Compound & Space group & Case & Method & Remark & Result \\
\hline
Al1 Ga1 Mg1 & I4$_1$/amd, tetragonal & (118) surface plane & r2SCAN meta-GGA & - & WF 3.78 eV \\
ordered inverse spinel Zn$_2$TiO$_4$ & - & V$_{\mathrm{Ti}}$ & r²SCAN, against HSE06's band edges & - & E$_C$ − E$_D$ 3.00 eV; acceptor level above the VBM 1.24 eV; depth ΔE of the deepest defect level from the closer of E$_c$ and E$_v$ 1.98 eV \\
Bi3 In1 O6 & Cmc2$_1$, orthorhombic & (110) surface plane & r2SCAN meta-GGA & - & VBM depth below vacuum 5.75 eV \\
As3 Ca3 Ga1 & Pnma, orthorhombic & - & r2SCAN meta-GGA & - & donor level depth E$_C$ − E$_D$ (hydrogenic model) 20.8 meV; a$_B$* of a hydrogen-like donor 17.6 Å; total (electronic + ionic) dielectric constant ε$_0$ for screening of a point charge 18.2 \\
Ga23 In1 N24 O24 Zn24 & Cm, monoclinic & - & r2SCAN meta-GGA & - & theoretical density 5.89 g/cc; formation energy with respect to competing phases 77 meV per atom; crystal binding energy relative to isolated atoms 4.05 eV/atom \\
Mg6AgGa5 & Cmmm & - & r2SCAN meta-GGA & - & total magnetic moment per atom 0.00 Bohr magnetons per atom \\
In2 Mg2 S5 & P$\bar{3}$m1, trigonal & (0001) surface plane & band alignment in G0W0 (on r²SCAN's bands) & - & G₀W₀ ionization energy (IE) of the lowest-energy facet 7.02 eV; G0W0 electron affinity 4.41 eV \\
RuGe53 & F-43m & - & r²SCANh & - & total magnetic moment per atom 0.00 Bohr magnetons per atom \\
Cu1 In1 Se4 Sn1 & I$\bar{4}$, tetragonal & Al$_{\mathrm{i}}$ & a hydrogen-like model (on r²SCAN's band mass) & a hydrogen-like estimate & E$_C$ − E$_D$ 0.01 eV \\
Be7 Cd16 O24 Rh1 & P1, triclinic & - & r2SCAN meta-GGA & - & formation energy per atom -1.60 eV/atom \\
Cd1 Pt3 & Cmmm, orthorhombic & (021) surface plane & r2SCAN meta-GGA & - & specific surface energy 1.35 J m⁻² \\
As4 Cd2 Si1 & Pnma, orthorhombic & - & HSE06 hybrid DFT & - & calculated E$_g$ 0.77 eV \\